First-principles data

Ca3Zn8Al3 [Immm] was studied in DFT (r2SCAN), where its states at the Fermi level per eV per atom of its element (Ca 3d) equals 0.56, its states at the Fermi level per eV per atom of its element (Zn 3d) equals 0.008 and its states at the Fermi level per eV per atom of its element (Al 3p) equals 0.30. Within DFT (r2SCAN), intermetallic LaYMg6 [P-6m2, #187] is found to have a states at the Fermi level per eV per atom of its element (La 5d) of 2.28, a states at the Fermi level per eV per atom of its element (La 4f) of 0.078 and a states at the Fermi level per eV per atom of its element (Y 4d) of 1.98. Within DFT (r2SCAN), intermetallic Nb2FeRh5 [Pbam, #55] is found to have a states at the Fermi level per eV per atom of its element (Nb 4d) of 0.24, a states at the Fermi level per eV per atom of its element (Fe 3d) of 0.35 and a states at the Fermi level per eV per atom of its element (Rh 4d) of 0.42. intermetallic TiNbIn2 [P4/mmm, #123] was studied in DFT (r2SCAN), where its states at the Fermi level per eV per atom of its element (Ti 3d) equals 0.84, its states at the Fermi level per eV per atom of its element (Nb 4d) equals 0.77, its states at the Fermi level per eV per atom of its element (In 5s) equals 0.009 and its states at the Fermi level per eV per atom of its element (In 5p) equals 0.13. Within r²SCAN+rVV10, Ag3BO3 [P63/mmc] is found to have a states at the Fermi level per eV per atom of its element (Ag 4d) of 0.086, a states at the Fermi level per eV per atom of its element (B 2p) of 0.00 and a states at the Fermi level per eV per atom of its element (O 2p) of 0.11. Within DFT (r2SCAN), Hf2NbFe5B2 (hafnium niobium iron boride) [P4/mbm, #127] is found to have a states at the Fermi level per eV per atom of its element (Hf 5d) of 0.11, a states at the Fermi level per eV per atom of its element (Nb 4d) of 0.071, a states at the Fermi level per eV per atom of its element (Fe 3d) of 0.24 and a states at the Fermi level per eV per atom of its element (B 2p) of 0.056. Zr2Ti4Zn3C3 (zirconium titanium zinc carbide) [C2/c, #15] was studied in DFT (r2SCAN), where its states at the Fermi level per eV per atom of its element (Zr 4d) equals 0.61, its states at the Fermi level per eV per atom of its element (Ti 3d) equals 0.76, its states at the Fermi level per eV per atom of its element (Zn 3d) equals 0.016 and its states at the Fermi level per eV per atom of its element (C 2p) equals 0.11. intermetallic SrNi2Al [P63/mmc, #194] was studied in DFT (r2SCAN), where its states at the Fermi level per eV per atom of its element (Sr 4d) equals 0.31, its states at the Fermi level per eV per atom of its element (Ni 3d) equals 0.56 and its states at the Fermi level per eV per atom of its element (Al 3p) equals 0.51.